According to DFT (r2SCAN), an Au(Hf) center in HfZrO4 (HZO) in Pc (polar orthorhombic phase, Hf and Zr in alternate (001) planes, charge +1) (remark: such values missed their lab check) has an O 1s XPS binding energy shift from the pristine host (initial-state approximation, one atom 3.3 Å away from the defect center) of 0.18 eV, an O 1s XPS binding energy shift from the pristine host (initial-state approximation, one atom 3.6 Å away from the defect center) of 0.14 eV and an O 1s XPS binding energy shift from the pristine host (initial-state approximation, one atom 4.5 Å away from the defect center) of 0.29 eV.

At the DFT (r2SCAN) level, Mg on Hf's site next to a vacancy of O in monoclinic HfO2 in P21/c (charge -2, on the O site with 4 Hf at 2.14 to 2.25 Å) (remark: such values missed their lab check) shows an O 1s BE shift vs. defect-free bulk in the initial-state approximation (single atom 3.1 Å from the defect centre, 2nd highest in value of 3 environments at this distance) of -0.88 eV, an initial-state ΔEB(O 1s), defective minus perfect crystal, for a single atom 3.1 Å from the defect centre (highest signed value of 3 site types there) of -0.41 eV, an initial-state chemical shift of the O 1s binding energy with respect to the defect-free host, averaged over 2 atoms located 3.4 Å from the center of the defect of -0.21 eV and an O 1s XPS binding energy shift from the pristine host (initial-state approximation, one atom 4.2 Å away from the defect center) of -0.39 eV.

At the DFT (r2SCAN) level, a N(O) center in alpha-quartz silicon dioxide (charge -1) (remark: such values missed their lab check) shows an initial-state chemical shift of the O 1s binding energy with respect to the defect-free host, averaged over 2 atoms located 2.7 Å from the center of the defect of -1.37 eV, an initial-state chemical shift of the O 1s binding energy with respect to the defect-free host, averaged over 4 atoms located 2.8 Å from the center of the defect of -1.38 eV, an initial-state chemical shift of the O 1s binding energy with respect to the defect-free host, averaged over 2 atoms located 3.2 Å from the center of the defect of -0.85 eV, an initial-state ΔEB(O 1s), defective minus perfect crystal, for a single atom 3.4 Å from the defect centre (lower signed value of 2 site types there) of -0.84 eV and an initial-state O 1s core-level shift (CLS, binding-energy scale) from pristine bulk for one atom in the shell 3.4 Å from the defect center, higher in value of the shell's 2 site classes of -0.75 eV.

At the DFT (r2SCAN) level, Mg(Al)–F(O) in α-aluminium oxide in R-3c (charge 0) (remark: such values missed their lab check) shows an initial-state ΔEB(O 1s), defective minus perfect crystal, for a single atom 3.0 Å from the defect centre (lower signed value of 2 site types there) of -0.53 eV, an initial-state O 1s core-level shift (CLS, binding-energy scale) from pristine bulk for one atom in the shell 3.0 Å from the defect center, higher in value of the shell's 2 site classes of 0.16 eV, an O 1s XPS binding energy shift from the pristine host (initial-state approximation, one atom 3.3 Å away from the defect center) of 0.27 eV and an O 1s XPS binding energy shift from the pristine host (initial-state approximation, one atom 3.4 Å away from the defect center) of 0.22 eV.